Crystal, Case, Functional, Remark, "Removal energy (at the easiest site found, with any ligands taken from the surface) [eV]"
"initially bare Si0.5Ge0.5(100), with buckled dimers (p(2×2)), after adsorbing 9.8 Br per nm²", "removal of one surface atom as GeBr(g), surface area of 1.23 nm² per cell", RPBE//r2SCAN+rVV10, "not checked against measurements; a rebuilt layer, which a real surface needn't reach; an upper bound; one random arrangement of the alloy", 3.01
"hydroxylated rutile SnO2(110), with 4.7 terminal OH and 4.7 bridging OH per nm², after adsorbing 6.2 HF per nm²", "removal of one surface atom as H2O(g), surface area of 1.29 nm² per cell", HSE06//r2SCAN+rVV10, not checked against measurements; an upper bound; sensitive to the slab's thickness, 0.66